When WO3 (P21/c) is measured, the smallest direct gap is 3.5 eV (direct optical gap, photoelectrochemical).
Q: What does evGW0 from r2SCAN give for WO3 (P4/nmm)?
A: The Eg^dir (evGW₀) is 1.86 eV.

Task: estimate the r2SCAN meta-GGA result for the (110) face of Sc4N (C2/c, monoclinic).
Answer: surface energy per unit area 1.35 J m⁻²

Task: estimate the r2SCAN meta-GGA result for MoCoB (Pnma, orthorhombic).
Answer: modulus of rigidity 195 GPa and E 489 GPa

Task: estimate the r2SCAN meta-GGA result for CrHf15O32 (P1, triclinic).
Answer: modulus of rigidity 100 GPa and E 253 GPa

Q: What does r2SCAN+U give for Sr15Ni16VO48 (P1, triclinic) (remark: the magnetic order is undecided)?
A: The maximum local magnetic moment is 0.91 μB, the magnetisation μ0M is 0.04 T and the energy by which FM order is favored over the best competing order is 0.0 meV per magnetic atom.

Task: estimate the r2SCAN+rVV10 result for GeICl3 (P21/m, monoclinic).
Answer: modulus of rigidity 3 GPa and E 7 GPa

Task: estimate the r2SCAN meta-GGA result for Ti2TaMo2 (R-3m, rhombohedral) (remark: the magnetic order is undecided).
Answer: total magnetic moment per atom 0.05 μB/atom

Task: estimate the r2SCAN meta-GGA result for a S_i center in CuAg (P4/nmm, tetragonal).
Answer: interstitial sulfur binding energy -0.96 eV, relaxation volume of one S interstitial 24.3 Å^3 and S-induced change in net cell magnetic moment (one atom added) 0.00 μB

Q: What does r2SCAN meta-GGA give for the (100) face of Ga15AlMo8O48 (Fmm2, orthorhombic)?
A: The surface energy per unit area is 0.75 J m⁻².

Q: What does DFT-LDA give for Ta5Ge3B (P63/mcm, hexagonal)?
A: The mass per unit volume is 14.30 g/cm3, the formation energy ΔEcp relative to the most competing phases is 6 meV per atom and the DOS at the Fermi level is 0.44 per eV per atom.

Q: What does r2SCAN meta-GGA give for LiSr2Ge3 (Pnnm, orthorhombic)?
A: The formation energy from the elements is -0.65 eV per atom.

Task: estimate the the study of doping limits (r2SCAN+rVV10, against HSE06's band edges) result for MgCdSe2 (P-4m2, tetragonal).
Answer: n-type doping limit below the conduction band minimum -0.47 eV and p-type doping limit relative to the valence band maximum 0.15 eV

Task: estimate the r2SCAN+rVV10 result for Cd3BeS4 (I-42m).
Answer: formation energy from the elements -0.88 eV per atom

Q: What does r2SCAN meta-GGA give for Ru2SeS3 (P21, monoclinic)?
A: The modulus of rigidity is 122 GPa and the E is 296 GPa.

Task: estimate the r2SCAN meta-GGA result for Pt2ZnAl (P4/mmm, tetragonal).
Answer: formation energy from the elements -0.86 eV per atom

Task: estimate the r2SCAN meta-GGA result for the (331) surface of ZrNi4Sn (F-43m).
Answer: surface energy per unit area 1.83 J m⁻²